* InGeP [P6_3mc, #186]: PET-MAD-S 1.6 (machine-learned potential) E_form 0.05 eV atom⁻¹